- β-trisilicon tetranitride, Pb substituting for Si, net spin 0 μB at charge 0 and 1 μB at charge -1: HISS (remark: one charge is never the lowest (negative U); such values missed their lab check) vertical emission energy if radiative (electron capture at charge 0) 0.92 eV, vertical photoionization energy (electron release from charge -1) 3.06 eV, vertical emission energy if radiative (hole capture at charge -1) 3.56 eV, vertical photoionization energy (hole release from charge 0) 5.71 eV
- monoclinic hafnium(IV) oxide, Ag substituting for Hf, net spin 0 μB at charge -1 and 1 μB at charge -2: HSE06 (remark: such energies were too low in their lab check) vertical emission energy if radiative (electron capture at charge -1) 2.36 eV, vertical photoionization energy (electron release from charge -2) 4.76 eV
- diamond-cubic Ge (space group Fd-3m), N on Ge's site next to Si on Ge's site, net spin 1 μB at charge 0 and 0 μB at charge -1: DD-r2SCAN (remark: such values missed their lab check) vertical emission energy if radiative (electron capture at charge 0) 0.16 eV, vertical photoionization energy (hole release from charge 0) 0.54 eV
- gallium mononitride, vacant N site, net spin 0 μB at charge +3 and 1 μB at charge +2: HISS (remark: one charge is never the lowest (negative U); such values missed their lab check) vertical emission energy if radiative (electron capture at charge +3) 2.13 eV, vertical photoionization energy (electron release from charge +2) 4.05 eV, vertical photoionization energy (hole release from charge +3) 1.93 eV
- alpha-quartz SiO2 (space group P3221), Cu on Si's site, net spin 2 μB at charge -1 and 1 μB at charge -2: DD-r2SCAN (remark: such values missed their lab check) vertical emission energy if radiative (electron capture at charge -1) 3.55 eV, vertical photoionization energy (electron release from charge -2) 5.99 eV, vertical emission energy if radiative (hole capture at charge -2) 4.59 eV, vertical photoionization energy (hole release from charge -1) 7.03 eV
- diamond cubic Si (space group Fd-3m), Se on Si's site next to interstitial O, net spin 1 μB at charge +1 and 0 μB at charge 0: HISS (remark: such values missed their lab check) vertical emission energy if radiative (electron capture at charge +1) 0.09 eV, vertical photoionization energy (electron release from charge 0) 0.19 eV, vertical emission energy if radiative (hole capture at charge 0) 1.23 eV, vertical photoionization energy (hole release from charge +1) 1.33 eV
- baddeleyite (zirconium(IV) oxide), Cr substituting for Zr, net spin 2 μB at charge 0 and 3 μB at charge -1: DD-r2SCAN (remark: such values missed their lab check) vertical emission energy if radiative (electron capture at charge 0) 3.00 eV, vertical photoionization energy (electron release from charge -1) 5.45 eV
- β-Ga2O3 (space group C2/m), C on O's site, on the O site with 3 Ga neighbours at a mean 1.91 Å, net spin 1 μB at charge +3 and 0 μB at charge +2, in a metastable form at charge +3: DD-r2SCAN (remark: it has rearranged away from the named sites; one charge is never the lowest (negative U); the host also self-traps holes; such values missed their lab check) vertical emission energy if radiative (hole capture at charge +2) 0.99 eV, vertical photoionization energy (hole release from charge +3) 4.00 eV